Formula, Symmetry, Case, Theory, Result
orthorhombic Th4N2Bi2SO, "C222, #21", "+1.5% equibiaxial strain in (100), other strain components zero", HSE06 hybrid DFT, nearest-neighbor distance averaged over all atoms 2.634 angstrom; shortest N–X distance (X in the first shell) 2.471 angstrom; d_max from N to its first coordination shell 2.479 angstrom
Fe2CoNi, P4/mmm, on the lattice of Fe2NiPt, GGA-PBEsol, "nearest-neighbor distance averaged over all atoms 2.569 angstrom; ⟨d_NN⟩ (Co site, 12-fold coordination) 2.580 angstrom"
hexagonal Co3Mn2Si, "P6_3/mmc, #194", lattice fixed to that of Ti2Co3Si, r2SCAN meta-GGA, "nearest-neighbor distance averaged over all atoms 2.425 angstrom; ⟨d_NN⟩ (Mn site, 16-fold coordination) 2.770 angstrom"
HfPtGe, Pnma, "+1.5% biaxial strain in the (010) plane, other dimensions held", r2SCAN meta-GGA, nearest-neighbor distance averaged over all atoms 2.618 angstrom; shortest Hf–X distance (X in the first shell) 2.777 angstrom; d_max from Hf to its first coordination shell 3.526 angstrom
monoclinic VNi2PO7, "Cm, #8", moments aligned ↑↑↓, GGA-PBEsol, nearest-neighbor distance averaged over all atoms 1.683 angstrom
B11 TiAu, P4/nmm, "+1.6% uniaxial strain along [001], other dimensions held", r2SCAN meta-GGA, nearest-neighbor distance averaged over all atoms 2.732 angstrom; shortest Au–X distance (X in the first shell) 2.732 angstrom; d_max from Au to its first coordination shell 3.327 angstrom
monoclinic Al2NiS4, "C2/m, #12", lattice fixed to that of NiCr2S4, GGA-PBEsol, "nearest-neighbor distance averaged over all atoms 2.289 angstrom; ⟨d_NN⟩ (Al site, 6-fold coordination) 2.356 angstrom"
Sc4Sn3Ge, Pmm2, "-3% uniaxial strain along [001], other dimensions held", r2SCAN meta-GGA, nearest-neighbor distance averaged over all atoms 2.806 angstrom; shortest Sn–X distance (X in the first shell) 2.809 angstrom; d_max from Sn to its first coordination shell 3.175 angstrom
trigonal NiCuAl4Ru6, "P3m1, #156", lattice fixed to that of Ru6Co4CuNi, r2SCAN meta-GGA, "nearest-neighbor distance averaged over all atoms 2.504 angstrom; ⟨d_NN⟩ (Al site, 12-fold coordination) 2.612 angstrom"
monoclinic Sc4Au4TeSe7, "Pm, #6", lattice fixed to that of Au4In4TeSe7, GGA-PBEsol, "nearest-neighbor distance averaged over all atoms 2.514 angstrom; ⟨d_NN⟩ (Sc site, 4-fold coordination) 2.648 angstrom"
hexagonal yttrium disilicide, -, "ε = +2% along [0001], all other strain components zero", r2SCAN meta-GGA, nearest-neighbor distance averaged over all atoms 2.607 angstrom; shortest Y–X distance (X in the first shell) 3.110 angstrom; d_max from Y to its first coordination shell 3.110 angstrom
hexagonal Ir3Co3Sc2B4, "P6/mmm, #191", shear strain of +1.12% between the [1-100] and [0001] directions, r2SCAN meta-GGA, nearest-neighbor distance averaged over all atoms 2.204 angstrom; shortest B–X distance (X in the first shell) 2.016 angstrom; d_max from B to its first coordination shell 2.199 angstrom
orthorhombic Mg3IrTa4, "Pmmm, #47", lattice fixed to that of Ta4IrZn3, r2SCAN meta-GGA, "nearest-neighbor distance averaged over all atoms 2.776 angstrom; ⟨d_NN⟩ (Mg site, 12-fold coordination) 2.825 angstrom"
triclinic IBr3, "P-1, #2", lattice fixed to that of ICl3, HSE06+D3, nearest-neighbor distance averaged over all atoms 2.594 angstrom; Br-site bond distance averaged over the first neighbor shell 2.688 angstrom
monoclinic MoNbAs4, "P2/m, #10", shear strain of +1.5% between the [010] and [001] directions, r2SCAN meta-GGA, nearest-neighbor distance averaged over all atoms 2.574 angstrom; shortest Nb–X distance (X in the first shell) 2.628 angstrom; d_max from Nb to its first coordination shell 3.376 angstrom
monoclinic Mn4P3, "C2/m, #12", lattice fixed to that of Mn4As3, GGA-PBEsol, nearest-neighbor distance averaged over all atoms 2.340 angstrom; P-site bond distance averaged over the first neighbor shell 2.440 angstrom